DFT results

crystal; space group; system; theory; remark; result
Rb2TlInO4; P2/m; +2% biaxial strain in the (010) plane, other dimensions held; r2SCAN meta-GGA; -; "energy relative to the unstrained structure 7.813 meV per atom; average of the two in-plane principal stresses (tension taken as positive) 3.663 GPa"
Ba6Se3TeS2; C2/m; under biaxial strain of -3% in the (001) plane; r2SCAN meta-GGA; -; "energy relative to the unstrained structure 17.46 meV per atom; average of the two in-plane principal stresses (tension taken as positive) -2.651 GPa"
SnSi7; P-4m2; +1.2% biaxial strain in the (001) plane; GFN1-xTB (tight binding); -; "energy relative to the unstrained structure 2.305 meV per atom; average of the two in-plane principal stresses (tension taken as positive) 1.342 GPa"
Pb2Sn2HgS5; Cm; (010) in-plane biaxial strain of +1.5%, no out-of-plane cell relaxation; r2SCAN+rVV10; -; "energy relative to the unstrained structure 3.988 meV per atom; average of the two in-plane principal stresses (tension taken as positive) 1.609 GPa"
InGaTe2; P3m1; under biaxial strain of -1.2% in the (0001) plane; PET-OMat-S+D3(BJ) (machine-learned potential); -; "energy relative to the unstrained structure 2.133 meV per atom; average of the two in-plane principal stresses (tension taken as positive) -0.899 GPa"
cristobalite-type boron arsenate; I-4; under biaxial strain of -2.4% in the (110) plane; PET-MAD-S 1.6 (machine-learned potential); -; "energy relative to the unstrained structure 5.579 meV per atom; average of the two in-plane principal stresses (tension taken as positive) -3.303 GPa"
Al2B4N3P3; C222; uniaxial strain ε = -1.5% along [100]; r2SCAN meta-GGA; -; "energy relative to the unstrained structure 2.615 meV per atom; uniaxial stress (tension positive) -5.276 GPa"
HgHfCl6; R-3; under uniaxial strain of +4.5% in the [0001] direction, other dimensions fixed; r2SCAN+D3(BJ)-ATM; -; "energy relative to the unstrained structure 8.050 meV per atom; uniaxial stress (tension positive) 2.173 GPa"
CaSn2; P-3m1; uniaxial strain ε = +3% along [11-20]; HSE06 hybrid DFT; -; "energy relative to the unstrained structure 3.282 meV per atom; uniaxial stress (tension positive) 1.145 GPa"
magnesium selenate (MgSeO4); I-4; (001) in-plane biaxial strain of +1.5%, no out-of-plane cell relaxation; r2SCAN meta-GGA; -; "energy relative to the unstrained structure 0.697 meV per atom; average of the two in-plane principal stresses (tension taken as positive) 0.396 GPa"
Cs2AgAs; Cmcm; under biaxial strain of +1.5% in the (001) plane; PET-OMAD-S (machine-learned potential); -; "energy relative to the unstrained structure 1.584 meV per atom; average of the two in-plane principal stresses (tension taken as positive) 0.494 GPa"
Ga3AlP2Sb2; Cmm2; under uniaxial strain of +4.5% in the [001] direction, other dimensions fixed; SevenNet-0 (machine-learned potential); -; "energy relative to the unstrained structure 12.67 meV per atom; uniaxial stress (tension positive) 3.487 GPa"
Hf3ZrO8; P-4m2; (100) in-plane biaxial strain of -2.25%, no out-of-plane cell relaxation; DFT-LDA; -; "energy relative to the unstrained structure 17.90 meV per atom; average of the two in-plane principal stresses (tension taken as positive) -12.60 GPa"
Ga5Al2P3Sb4; R3m; +1.5% biaxial strain in the (0001) plane; PET-OMAD-S (machine-learned potential); -; "energy relative to the unstrained structure 4.184 meV per atom; average of the two in-plane principal stresses (tension taken as positive) 1.766 GPa"
InGa3P2Sb2; R3m; +3% shear, axes [11-20] and [1-100]; DFT (PBEsol); -; "energy relative to the unstrained structure 2.466 meV per atom; τ 1.030 GPa"
KAgO2; C2/c; +1.5% biaxial strain in the (001) plane; r2SCAN+D4; -; "energy relative to the unstrained structure 1.428 meV per atom; average of the two in-plane principal stresses (tension taken as positive) 0.764 GPa"
zinc-blende ZnS; F-43m; +1% biaxial strain in the (111) plane; PBEsol+D3; -; "energy relative to the unstrained structure 1.615 meV per atom; average of the two in-plane principal stresses (tension taken as positive) 1.666 GPa"
Nb3CuAu2Zn6; Cmmm; -3.6% uniaxial strain along [010]; vdW-DF-cx; doubtful; energy relative to the unstrained structure 5.668 meV per atom
InAlN2; Pmc21; under biaxial strain of -2.4% in the (010) plane; DFT (PBEsol); -; "energy relative to the unstrained structure 14.29 meV per atom; average of the two in-plane principal stresses (tension taken as positive) -7.503 GPa"
w-boron nitride; P63mc; uniaxial strain ε = +2.4% along [11-20]; PET-MAD-S 1.6 (machine-learned potential); -; "energy relative to the unstrained structure 9.029 meV per atom; uniaxial stress (tension positive) 19.89 GPa"
delafossite CuAlO2; R-3m; -1% biaxial strain in the (11-20) plane; r2SCAN meta-GGA; -; "energy relative to the unstrained structure 3.495 meV per atom; average of the two in-plane principal stresses (tension taken as positive) -5.337 GPa"
K2CuIrH6; P-3m1; under biaxial strain of +0.5% in the (0001) plane; vdW-DF-cx; -; "energy relative to the unstrained structure 0.115 meV per atom; average of the two in-plane principal stresses (tension taken as positive) 0.271 GPa"
hexagonal vanadium diboride; -; +4.5% shear, axes [0001] and [1-100]; PET-MAD-S 1.6 (machine-learned potential); -; "energy relative to the unstrained structure 10.41 meV per atom; τ 9.777 GPa"
MgCd2S3; P-3m1; under biaxial strain of -0.5% in the (0001) plane; DFT (PBEsol); -; "energy relative to the unstrained structure 0.535 meV per atom; average of the two in-plane principal stresses (tension taken as positive) -0.727 GPa"